DFT results

orthorhombic Pd₄Au₃ (Immm, #71) / DFT-r2SCAN / formation energy per atom: -0.1 eV atom⁻¹
LiBa2AlGe2 (Ibam) / Boltzmann equation in r2SCAN+rVV10 (remark: without scattering by electrons; metallic, and in good metals electrons carry most of the heat; the lattice part leaves out scattering by electrons, so may be too high) / ratio of κ_L in the most conductive direction to that in the least conductive at 300 K (Boltzmann transport, r²SCAN): 1.85 / smallest eigenvalue of the κ_L tensor at 300 K (r2SCAN-BTE): 1.68 W m⁻¹ K⁻¹ / average κ_lat (r2SCAN+vdW, 300 K): 2.54 W m⁻¹ K⁻¹
orthorhombic AlTi₂O₅ (Cmcm, #63) / DFT-r2SCAN / largest atomic magnetic moment: 0.34 Bohr magnetons / magnetisation μ_0M: 0.13 T / magnitude of the spin polarization at the Fermi level: 100 % / magnetic energy difference ΔE = E_other − E_FM (lowest-energy other order): 5 meV per magnetic atom
monoclinic CuIn₅Se₄S₄ (C2, #5), (100) facet / DFT-r2SCAN / specific surface energy: 0.4 J/m^2
hexagonal CaGa₂P₂ (P6₃/mmc, #194) / G0W0 from r2SCAN, with spin-orbit coupling where it matters, averaged at 300 K, over all directions / ⟨m_h*⟩ (G₀W₀): 0.213 mₑ
monoclinic Gd₂MoO₆ / r2SCAN+U / frequency of the lowest-lying optical mode: 74 cm^-1
trigonal KGaPH (P3m1, #156) / r2SCAN+rVV10, harmonic / lowest zone-center optical phonon frequency from r2SCAN (imaginary modes shown as negative): 116 cm^-1 / frequency of the top phonon branch at Γ at the r2SCAN level, ignoring LO-TO splitting: 1636 cm^-1 / lowest r2SCAN vibrational frequency among modes that double the unit cell (negative for an imaginary mode): 61 cm^-1 / r²SCAN minimum phonon frequency (negative if imaginary, otherwise set to 0): 0 cm^-1 / maximum phonon wavenumber at the r2SCAN level: 1714 cm^-1 / first moment of the normalized r2SCAN phonon density of states: 404 cm^-1
scheelite-type lithium gadolinium molybdate (I4̄, #82), (114) facet / r2SCAN+U (remark: perhaps lowered by a distortion) / specific surface energy: 0.6 J/m^2
triclinic Bi₃SbO₇ (P1̄, #2) / an optimally tuned hybrid (PBE-based) / optimally tuned α_SR: 21.3 % / spread of the Wannier function used for tuning: 1.09 Å²
TlLaSe2 (R-3m) / phonons at Γ and the response to a field (r2SCAN+rVV10) / relative permittivity ε_r (static, AMSET input): 19.6 / effective polar-optical-phonon (POP) energy: 19 meV
Sc2SiSe (Cmcm) / DFT-r2SCAN (remark: without scattering by electrons; metallic, and in good metals electrons carry most of the heat; the lattice part leaves out scattering by electrons, so may be too high) / κ_ph,a (300 K, r2SCAN BTE): 18.21 W m⁻¹ K⁻¹ / r2SCAN lattice thermal conductivity κ_L in the b direction at 300 K from the phonon Boltzmann equation: 5.54 W m⁻¹ K⁻¹ / lattice thermal conductivity κ_L in the c direction at 300 K from the phonon BTE with the r2SCAN functional: 19.10 W m⁻¹ K⁻¹ / isotope-pure κ_ph at T = 300 K, averaged over directions (BTE, r2SCAN): 14.98 W m⁻¹ K⁻¹ / maximum directional lattice thermal conductivity at 300 K from the Boltzmann transport equation with r2SCAN: 19.10 W m⁻¹ K⁻¹
hexagonal SrPd₃Zn₂ (P6/mmm, #191) / DFT-r2SCAN / formation energy per atom: -0.7 eV atom⁻¹